DFT-LDA gives a neutral S-on-Se antisite in Hf₂S₃Se (No. 156) (24-atom supercell, referenced to the pure elements) (remark: doubtful: it includes the strain energy of another functional's geometry) a formation enthalpy of -0.5 eV.

HSE06 hybrid DFT gives a 2D form of InS an ionization potential of 6.9 eV.

r2SCAN meta-GGA predicts that a 2D form of PtS₂ (No. 164) (N = 3 layers) has an electron affinity of 4.9 eV.

PBE0 gives a (100) slab of Bi₂O₂Se (No. 139) (3.9 Å thick layer) an electron affinity of 2.8 eV.

DFT (PBE) predicts that CoNiSi₄ (No. 166) has a DOS within ~0.4 eV of EF of 0.194 states/eV per atom.

DFT (PBEsol) predicts that LaBi3Sc2Al2O12 (P-4) has a formation energy from the elements of -2.6 eV atom⁻¹.

DFT (PBEsol) predicts that the (110) surface of CoNiAl2 (P4/mmm) (6.0 Å film) has a DOS within ~0.2 eV of EF of 0.677 states/eV per atom.

DFT (PBEsol) gives a (110) slab of chalcopyrite AgGaTe₂ (8.9 Å thick layer) an ionization potential of 5.2 eV.

DFT (PBE) predicts that a (112̄0) slab of HgTe₂Zn (No. 160) (8.9 Å thick layer) (remark: doubtful: it includes the strain energy of another functional's geometry) has a γ_surf of 0.2 J m-2.

HSE06 hybrid DFT gives a neutral vacancy on the Mg sublattice (site 3 of 3) in Mg₆O₇Zn (No. 12) (42-atom simulation cell) a calculated widest band gap in the vicinity of the Fermi level of 4.529 eV, a calculated electronic gap between occupied and empty levels of 0.791 eV, a total magnetic moment per cell of 2 Bohr magnetons and a largest local magnetic moment (spin contribution) of 0.395 Bohr magnetons.

DFT (PBE) gives a (100) slab of CoGeNiSi (No. 4) (13.5 Å thick layer) a work function Φ of 4.6 eV.

DFT (PBEsol) gives SnSi3C2Ge2 (P3m1) a cell length a of 3.594 Å and a c lattice constant of 12.05 Å.

DFT (PBE) predicts that N at the S position in La₄SSe₃ (No. 221) (1 of 4 replaced) has a substitutional energy of 2.5 eV.

DFT (PBEsol) predicts that a neutral vacancy on the Ga sublattice in AlGaPSb (No. 160) (28-atom supercell, referenced to the pure elements) (remark: doubtful: it includes the strain energy of another functional's geometry) has a formation enthalpy of 2.0 eV.

DFT (PBEsol) predicts that Pd4Te3SeS4 (P1) has an atomic volume of 21 Å^3/atom.

DFT (PBEsol) predicts that a (112̄0) slab of Al₂CS (No. 156) (8.6 Å thick layer) has a γ_surf of 1.2 J m-2.

DFT (PBE) predicts that AuGaTe₂ (No. 156) has a DOS within ~0.4 eV of EF of 0.335 states/eV per atom, a Hill-averaged shear modulus GH of 10.03 GPa, a modulus of elasticity (Hill average) of 27.84 GPa, a stiffness matrix element C11 of 59.23 GPa, a stiffness matrix element C12 of 45.99 GPa and a stiffness matrix element C13 of 22.26 GPa.

rev-vdW-DF2 predicts that a neutral vacancy on the Ti sublattice in MoS₂Te₂Ti (No. 156) (24-atom simulation cell) has an average outward displacement of the defect's nearest neighbors of 0.005 Å and a maximum atomic displacement in the host lattice of 0.146 Å.

PET-MAD-S 1.6+D3(BJ) (machine-learned potential) gives Bi₄Se₃Te₃ (No. 166) a stiffness matrix element C44 of 19.72 GPa and a Poisson's ratio (Voigt–Reuss–Hill average) of 0.273.

PBE+D3 predicts that a (101̄1) slab of AgAl (No. 166) (5.1 Å thick layer) has a calculated Eg of 0.0 eV.

SCAN predicts that GeHfSi₃Zr₃ (No. 6) has a DOS within ~0.4 eV of EF of 0.283 states/eV per atom.

DFT (PBE) gives a (010) slab of GeMoSi₅W₂ (No. 8) (4.6 Å thick layer) an average nearest-neighbor distance of 2.550 Å, a slab thickness between the outermost nuclei of 3.260 Å and a minimum interatomic distance of 2.475 Å.

DFT (PBEsol) gives Zn at the B position in calcite-type AlBO₃ (No. 167) (1 of 8 replaced) a total magnetic moment per cell of 1 Bohr magnetons and a largest local magnetic moment (spin contribution) of 0.171 Bohr magnetons.

DFT (PBE) predicts that a (100) slab of AlAs₂Ga₂P (No. 119) (4.0 Å thick layer) has an electron affinity of 3.7 eV.